DFT results

monoclinic C4MoWZr2 (P2/m), point defect Zr_W (q = 0), periodic cell with 32 atoms
functional: SOGGA
electronic density of states near the Fermi level (within about 0.4 eV): 0.331 states/eV per atom

tetragonal In5PtZr (P4/mmm), point defect Al_In (11-fold site), 1/20 substitution
functional: PET-MAD-S 1.6 (machine-learned potential)
energy of substitution: -0.20 eV

tetragonal Cd2S4Sn (I-42m)
functional: HSE06
mass per unit volume: 4.118 g cm⁻³
nearest-neighbor distance averaged over all atoms: 2.442 Å
average bond length from S to its 3 closest atoms: 2.502 Å

CaZn2GaAl (I-4m2), (100) surface, 10.1 Å film
functional: HSE06
remark: doubtful
electronic density of states near the Fermi level (within about 0.2 eV): 0.328 states/eV per atom

monoclinic Co5Fe2Ni2Ru (Cm)
functional: PBEsol
mass per unit volume: 9.616 g cm⁻³
nearest-neighbor distance averaged over all atoms: 2.436 Å
cell length a: 15.21 Å
b: 2.496 Å
length of lattice vector c: 5.885 Å
angle β between the conventional lattice vectors a and c: 105.0 °

orthorhombic Ca2Pt2Sn(100) slab (Immm), 4.4 Å thick
functional: N12
electronic density of states near the Fermi level (within about 0.2 eV): 0.819 states/eV per atom

TlIn3Sc4O8 (Pm)
functional: AM05
remark: doubtful: it includes the strain energy of another functional's geometry
mixing energy relative to TlScO2 and InScO2 in the Ima2 structure: 0.323 meV per atom

orthorhombic Ba2In2O5 (Pmm2), point defect Vac_O (q = 0) (site 4 of 4), supercell size: 36 atoms, reference: pure elements
functional: r2SCAN
formation enthalpy: 2.90 eV

cubic BIr6Ti2 (Fm-3m), point defect Vac_B (q = 0), periodic cell with 36 atoms
functional: HISS
electronic density of states near the Fermi level (within about 0.4 eV): 0.228 states/eV per atom

tetragonal HgP2 (P4_32_12)
functional: PBEsol
mean atomic volume: 22.5 A^3/atom

orthorhombic GeMoZr (Pnma)
functional: WC
electronic density of states near the Fermi level (within about 0.4 eV): 0.496 states/eV per atom

TiW4 (I4/m), (100) surface, 10.6 Å film
functional: r²SCAN+SOC
surface energy: 3.59 J m⁻²

tetragonal BaLaSb (I4/mmm)
functional: PBEsol
remark: doubtful: it relaxed to a cell whose proportions differ from the given one's by over 8%
electronic density of states near the Fermi level (within about 0.4 eV): 1.124 states/eV per atom
G_Hill: 15.51 GPa
Young's modulus (Voigt–Reuss–Hill average): 40.51 GPa
Poisson's ratio (Hill): 0.306
aggregate compressional wave velocity VP: 3.033 km s⁻¹
S-wave velocity of the polycrystalline material: 1.603 km s⁻¹

rhombohedral N4Zr3(11-20) slab (R-3m), 5.1 Å thick
functional: PET-OMat-S (machine-learned potential)
surface energy: 1.97 J m⁻²

monoclinic Ag6Al2Cu3Sn4 (C2/m)
functional: rVV10
formation enthalpy: 0.11 eV per atom

Hf4GeSi (I422), neutral Ge-on-Si antisite, 24-atom cell, from the pure elements
functional: PET-OMAD-S (machine-learned potential)
formation enthalpy: 0.21 eV